Crystal; System; Functional; Remark; Result
gaseous InMeBr; name: bromo(methyl)indium; binary-encounter-Bethe (BEB) theory on G0W0 levels//ωB97X-D3(BJ); not checked against measurements; "total ionization cross section at an incident electron energy of 8 eV 0.00812 Å²; total ionization cross section at an incident electron energy of 10 eV 0.293 Å²; total ionization cross section at an incident electron energy of 12 eV 1.39 Å²; total ionization cross section at an incident electron energy of 15 eV 3.25 Å²; total ionization cross section at an incident electron energy of 20 eV 6.15 Å²; total ionization cross section at an incident electron energy of 30 eV 9.63 Å²"
gaseous SnCl(NMe2)2; name: chlorobis(dimethylamido)tin; binary-encounter-Bethe (BEB) theory on Hartree-Fock orbitals with an ωB97M-V threshold; "not checked against measurements; its ionization threshold is unsure"; "total ionization cross section at an incident electron energy of 8 eV 0.0843 Å²; total ionization cross section at an incident electron energy of 10 eV 0.536 Å²"
gaseous Ta(NtBu)Cl; name: (tert-butylimido)chlorotantalum; binary-encounter-Bethe (BEB) theory on G0W0 levels//ωB97X-D3(BJ); "not checked against measurements; spin-contaminated"; "total ionization cross section at an incident electron energy of 8 eV 0.223 Å²; total ionization cross section at an incident electron energy of 10 eV 0.931 Å²; total ionization cross section at an incident electron energy of 12 eV 1.99 Å²; total ionization cross section at an incident electron energy of 15 eV 4.84 Å²; total ionization cross section at an incident electron energy of 20 eV 10.2 Å²; total ionization cross section at an incident electron energy of 30 eV 17.2 Å²"
gaseous Ta(NEtMe)2; name: bis(ethylmethylamido)tantalum; binary-encounter-Bethe (BEB) theory on G0W0 levels//ωB97X-D3(BJ); not checked against measurements; "total ionization cross section at an incident electron energy of 8 eV 1.75 Å²; total ionization cross section at an incident electron energy of 10 eV 3.54 Å²; total ionization cross section at an incident electron energy of 12 eV 5.33 Å²; total ionization cross section at an incident electron energy of 15 eV 8.62 Å²; total ionization cross section at an incident electron energy of 20 eV 15.1 Å²; total ionization cross section at an incident electron energy of 30 eV 23.8 Å²"